HSE06 ΔSCF on r2SCAN+rVV10 geometries gives an In atom (bonded to 3 C, and to O of the surface) of intact adsorbed InMe3 on α-cristobalite SiO₂ (101) with silanol number αOH = 4.9 nm⁻² (single silanols) (coverage 0.61 per nm²) (remark: its lab check passed, but had no case like this; its calibration, in a metal, may not carry over) a core-level In 3d5/2 binding energy (from the vacuum level of the adsorbate-free surface, calibrated to one measured line) of 449.48 eV. HSE predicts that interstitial sodium (Naᵢ) diffusion in monoclinic hafnia (path: the lowest for long-range travel within one plane, charge +1) (remark: a rival form or path lies close; not checked against measurements) has a lowest principal value of the saddle's elastic dipole less the ground state's orientation average (positive if it expands the crystal) of -5.2 eV, a middle principal value of the saddle's elastic dipole less the ground state's orientation average (positive if it expands the crystal) of 7.9 eV and a highest principal value of the saddle's elastic dipole less the ground state's orientation average (positive if it expands the crystal) of 13.6 eV. r2SCAN + T-matrix and Boltzmann transport gives cobalt at the indium position in bixbyite indium(III) oxide (Ia3̄, cubic) (S6-symmetric In site, neutral) (remark: this method missed its lab check) a threshold defect concentration (lowering the lattice thermal conductivity at 300 K by 10%) of 2.2e+20 cm⁻³. optB88-vdW//rev-vdW-DF2 gives the reaction chain-C6* → CCCC* + C2* on Ru/Si-terminated CsCl-type RuSi(110) (chain-C6: a chain of bare carbon atoms) (remark: the same calculation in rev-vdW-DF2 missed its lab check; the surface itself rearranges; a much lower path may exist) an activation barrier from the adsorbed reactant of 1.80 eV. LDA on PBEsol geometries gives vacancies created by randomly removing N atoms in titanium nitride (TiN) (Fm3̄m, cubic) (12.0 per 100 lattice sites, or 24% of the N sites) a density of states at the Fermi level of 0.50 states/(eV atom). ωB97X-D3(BJ) predicts that gaseous AsO2Br⁻ (doublet, anion of: bromodioxoarsenic) has a Hirshfeld charge on the As atom of 0.29 e, a Hirshfeld charge on each O atom of -0.47 e, a Hirshfeld charge on the Br atom of -0.34 e, a Hirshfeld spin population on the As atom of 0.37, a Hirshfeld spin population on each O atom of 0.23 and a Hirshfeld spin population on the Br atom of 0.16. DD-r2SCAN predicts that N on P's site next to interstitial H in zinc-blende GaP (F-43m) (in its lowest form at each charge) (remark: not checked against measurements) has a relaxation volume (charge +1, Fermi level at the valence band top) of -4.8 Å³, a relaxation volume (charge +1, Fermi level at the conduction band bottom) of -7.7 Å³, a slope of the formation energy with tensile biaxial strain in the (001) plane (charge +1, Fermi level at the valence band top) of 31 meV/%, a slope of the formation energy with tensile strain under uniaxial stress along [110] (charge +1, Fermi level at the valence band top, minimum over orientations) of -22 meV/% and a slope of the formation energy with tensile strain under uniaxial stress along [110] (charge +1, Fermi level at the valence band top, maximum over orientations) of 53 meV/%. PBEsol on r2SCAN geometries predicts that copper diffusion via vacancies in tantalum disilicide (TaSi₂) (P6₂22, hexagonal) (on Si's site, paired with a vacancy of Si, rich limits set by the pure elements or spontaneous vacancies, ignoring other compounds) (remark: the same calculation in r2SCAN missed its lab check; diffusion in real samples may be far faster) has an activation energy of diffusion with equilibrium vacancies (Ta-rich) of 2.61 eV and an activation energy of diffusion with equilibrium vacancies (Si-rich) of 3.49 eV.